BaCoSnSe4 (I-4, no. 82) by DFT (PBE) -> largest atomic spin magnetic moment 2.203 μ_B
Cu4InGa3O8 (P-3m1), -3% biaxial strain in the (0001) plane by SevenNet-l3i5 (machine-learned potential) -> cell volume per atom 11.5 Å^3/atom
NaGeI3 (Pm-3m) by DFT-LDA -> enthalpy of formation -0.92 eV/atom
Sn5SSe4 (R-3m, no. 166), under biaxial strain of -1% in the (0001) plane by DFT-LDA -> cell volume per atom 24.9 Å^3/atom